Computed values

| crystal | case | method | remark | E_elec(RC) rel. to isolated reactants [kJ mol⁻¹] | relative electronic energy of TS1 (Si–O formation and H transfer, separated reactants set to zero) [kJ mol⁻¹] | ΔE_elec of the first intermediate (adduct) vs. separated reactants [kJ mol⁻¹] | electronic energy of the silicon–germanium bond cleavage transition state (TS2) referenced to the infinitely separated reactants [kJ mol⁻¹] | E_el(INT2, bond cleaved, new group on the center) − E_el(separated reactants) [kJ mol⁻¹] | relative electronic energy of TS3 (H transfer, separated reactants set to zero) [kJ mol⁻¹] |
|---|---|---|---|---|---|---|---|---|---|
| the aqueous cleavage of the Si-Ge bond of SiH(GeH3)(OH)-GeH3 (a cluster model of SiGe) by NH2O⁻ | 3 further explicit waters, etchant at 1 mol/L, associative path | ωB97M-V/SMD//B3LYP-D4 | this method missed its lab check | -83.8 | -54.3 | -79.4 | -72.0 | -91.9 | -63.5 |